At the r²SCAN on r²SCAN+rVV10 geometries level, an N atom (in C16H41HfN4; bonded to H, 2 C and Hf) of reacted Hf(NEt2)4 (turned into C16H41HfN4 (with H from the slab, on O)) on hydroxylated m-HfO2(-111) with terminal and bridging OH coverages of 2.3 and 2.3 nm⁻² (coverage 0.57 per nm²) (remark: other products may be lower) shows a net Bader charge of the nitrogen atom in the ground state of -1.18 e, a Bader charge of N with the core hole (hole charge included) of -1.20 e and a Bader electron gain ΔN of the adsorbate in response to core ionization (overestimates the transferred charge) of 0.10.
According to r²SCAN on HSE06 geometries, a Cu dopant on a Si site in 3C-CSi (3C polytype, charge +1, spin 1, about C3v symmetry, nucleus: Cu with 4 C at 2.00 to 2.03 Å, part of the defect and with the most spin) has a Voronoi atomic spin population ρ of 0.433 electrons.
At the r²SCAN+rVV10 on rev-vdW-DF2 geometries level, an ordered monolayer of the thiol C4H10S (R-SH → RS* + ½ H2, R = butyl) on clean (001) surface of tetragonal, β-Mo2N-structured W2N (3.64 molecules per nm², 2 per cell) (remark: this kind of calculation missed its lab check; such changes were mostly too negative) shows a work function difference (coated minus uncoated) of -0.80 eV.
According to r²SCAN + T-matrix, interstitial O in BN (F-43m) (neutral) (remark: not checked against measurements) has a lowest resonance frequency of phonon scattering from scattering phase shifts, sharp and broad resonances alike of 7.8 THz.
At the rev-vdW-DF2 level, AlCl3* on Al-terminated Al3Ta(110) precovered by CH3O* at 8.6 nm⁻² (1.4 nm² cell) (remark: this method missed its lab check on clean surfaces; the surface itself rearranges; the layer rearranges into a lower form than its reference; it may split as it lands; it binds differently on the clean surface) shows a change in adsorption energy relative to the clean surface (positive = weaker binding) of 1.79 eV.
At the HSE06 on r²SCAN geometries level, an O atom (bonded to 3 Ga at 1.88 to 1.94 Å) (the higher in coupling of 2 such) in amorphous Ga2O3 (defect-free, quenched sample 7) (remark: such values missed their lab check; a learned potential made the glass) shows a ¹⁷O quadrupole coupling constant (C_Q) of 6.96 MHz.
At the r²SCAN on r²SCAN+rVV10 geometries level, 2H-MoS2:O (P63/mmc, 6.25% S-site substitution, [O] = 2.3×10²¹ cm⁻³) (bulk layered crystal, periodic array of neutral dopants, at the undoped r2SCAN+rVV10 lattice, no spin-orbit coupling) (remark: not checked against measurements) shows a doping-induced valence band edge shift (aligned at the host cores) of 0.079 eV, a valence-band-edge spectral weight after doping of 92 %, an O character of the VBM of 5.4 %, a host-core-aligned shift of the conduction band minimum (CBM) with doping of 0.082 eV, a remaining spectral weight at the bottom of the conduction band of 94 % and an O character of the CBM of 1.4 %.
At the HSE06 level, a Re dopant on a Bi site in rhombohedral Bi2Se3 (R-3m) (remark: a further charge may be stable; this method missed its lab check) shows a highest stable defect charge state of 1 e and a lowest value of q among the stable charge states of 0.00 e.
According to PBEsol on rescaled r²SCAN geometries, a suspended (0001)-oriented film, 3.02 nm in thickness, of hexagonal MoP (P-6m2) (19 atomic layers, both faces Mo-terminated, with 5.5 O atoms/nm² adsorbed in an ordered layer on the top face) has a DOS at E_F per conductor atom of 0.490 states/(eV atom).
According to PBEsol, Si on the Ti sublattice in amorphous HfO2/amorphous SiO2 between TiN(001) electrodes with 1.7 excess O per square nanometre (in the electrode's outer plane at interface 1 (with the amorphous HfO2), at a site bonded to 5 N + 1 O, 8.6×10¹³ per cm²) (remark: one site in one model) has a net atomic charge of Si from Bader analysis of 2.96 e.
At the r2SCAN level, Ir diffusing by the vacancy mechanism in cubic Nb (Im-3m) (on Nb's site, paired with a vacancy of Nb) (remark: not checked against measurements) shows a 3D migration barrier of 2.02 eV, a highest saddle-point energy for solute jumps, relative to the most stable solute–vacancy pair of 2.02 eV and an impurity–vacancy binding energy (positive if attractive) of 0.28 eV.
At the optB86b-vdW level, the PtSSe/HfS2 heterobilayer (PtSSe on top, ordered Se-Pt-S from the bottom) at the midpoint between the AbC AbC and AbC BcA stackings (sites lettered from the bottom, anions in capitals, strained to a common lattice) (remark: not checked against measurements) shows a change in electrostatic potential from the bottom vacuum to the top vacuum of -670.5 mV.